Calculated properties

DFT (r2SCAN) gives Zr3WMn8 (space group P1) a net magnetic moment μ of 0.40 μB per atom.

r2SCAN+U gives BaF6LiV (space group C2) a net magnetic moment μ of 0.22 μB per atom.

DFT (r2SCAN) predicts that ZrTi2Pd3 (space group P4/mmm) has a net magnetic moment μ of 0.00 μB per atom.

DFT (r2SCAN) gives RhSc3Y (space group Pmmn) a net magnetic moment μ of 0.00 μB per atom.